Computed values

ordered Hf₀.₇₅Ti₀.₂₅N (space group R3̄m, no. 166), under biaxial strain of +2.4% in the (101̄0) plane
functional: LDA
electronic DOS in a window of about ±0.2 eV centered on the Fermi energy: 0.344 states/eV per atom

InGa₃Sb₃As (space group P3m1, no. 156)
functional: PBE
electronic DOS in a window of about ±0.2 eV centered on the Fermi energy: 0.067 states/eV per atom